Simulation summary

Compound; System; Functional; Remark; Result
(111) face of bare iridium; ordered monolayer of the amine C6H7N (R-NH2 → RNH2*, R = phenyl), 3.93 molecules per square nanometre, with 2 in the computational cell; r²SCAN+rVV10 on rev-vdW-DF2 geometries; "not checked against measurements; a thicker slab probably binds a little more strongly"; grafting energy per molecule from the vapour onto the ungrafted surface (favourable when negative) -1.42 eV
uncovered (110) surface of TiO2 with the rutile structure; ordered monolayer of the sulfonic acid C6H6O3S (R-SO3H → RSO3* + H*, R = phenyl, H* on a surface anion), 3.49 molecules per square nanometre, with 2 in the computational cell; rev-vdW-DF2; "not checked against measurements; sensitive to the slab's thickness"; "grafting energy per molecule from the vapour onto the ungrafted surface (favourable when negative) -2.15 eV; ΔE_rxn per unit area (vs uncoated surface + gas, negative if exothermic) -7.5 eV/nm²"
pristine GaN(10-10); ordered monolayer of the carboxylic acid C5H10O2 (R-COOH → RCOO* + H*, R = butyl, H* on a surface anion), 3.04 molecules per square nanometre, with 1 in the computational cell; optB88-vdW on rev-vdW-DF2 geometries; not checked against measurements; grafting energy per molecule from the vapour onto the ungrafted surface (favourable when negative) -3.97 eV
pristine NiAl(110); ordered monolayer of the phosphonic acid C11H23O3P (R-PO(OH)2 → RPO3H* + ½ H2, R = undec-10-enyl), 4.33 molecules per square nanometre, with 1 in the computational cell; BEEF-vdW on rev-vdW-DF2 geometries; not checked against measurements; "grafting energy per molecule from the vapour onto the ungrafted surface (favourable when negative) -2.82 eV; surface work function prior to functionalisation 4.93 eV"